compound & space group & theory & result \\
\hline
HfTi4Mn5 & P4/mmm & r2SCAN & density of states at the Fermi energy including spin-orbit interaction 0.95 per eV per atom; E_coh with spin-orbit coupling 4.18 eV/atom \\
Mo₃W₂Nb₃ & Immm & r2SCAN & density of states at the Fermi energy including spin-orbit interaction 0.44 per eV per atom \\
Hg & Cmmm & r2SCAN & density of states at the Fermi energy including spin-orbit interaction 0.28 per eV per atom \\
InPt₄Sc₅ & P4/mmm & r2SCAN & density of states at the Fermi energy including spin-orbit interaction 0.53 per eV per atom \\
SnInAgSc & Pmmm & r2SCAN & density of states at the Fermi energy including spin-orbit interaction 0.32 per eV per atom \\
NiHf4S8 & C2/m & r2SCAN & density of states at the Fermi energy including spin-orbit interaction 0.25 per eV per atom; E_coh with spin-orbit coupling 5.61 eV/atom \\
RhPtZn2 & P4/mmm & r2SCAN & density of states at the Fermi energy including spin-orbit interaction 0.26 per eV per atom; E_coh with spin-orbit coupling 3.88 eV/atom \\
Sn₂Pd₄Mg₃ & P-3m1 & r2SCAN & density of states at the Fermi energy including spin-orbit interaction 0.29 per eV per atom \\